Calculated properties

formula  system  method  remark  result
polar orthorhombic Hf0.5Zr0.5O2(001) thin film (space group Pca2_1) with niobium (001) top and bottom electrodes shorted together  8 cation planes thick, ordered alloy, bcc Nb strained to fit the film, abrupt single-domain model, polarization counted from cubic fluorite, at the interface that the polarization points toward  r²SCAN+rVV10  not checked against measurements  N_contacts/A for O(film)–Nb(electrode) 15.1 per nm²; shortest O(film)–Nb(electrode) distance 2.08 Å; mean interfacial bond length between film O and electrode Nb 2.24 Å; N_contacts/A for Hf(film)–Nb(electrode) 13.3 per nm²; shortest Hf(film)–Nb(electrode) distance 2.82 Å; mean interfacial bond length between film Hf and electrode Nb 3.37 Å
amorphous InZnO_x (In/Zn = 1/2)  O atom (neighbours Zn at 2.04 Å (which has 4 O), In at 2.06 Å (4 O), In at 2.13 Å (4 O); 1.87 Å from the defect) at an O vacancy (charge +2; the missing O was bonded to 4 In; nearest metals In at 2.1 Å, In at 2.2 Å, In at 2.4 Å, In at 2.8 Å and Zn at 3.0 Å)  r²SCAN with a full core hole  such values missed their lab check; a learned potential made the glass; includes a lasting rearrangement of the glass  chemical shift of the O K absorption edge onset vs. the same atom with the defect absent -0.59 eV; O K-edge absorption centroid shift relative to the same atom without the defect 0.17 eV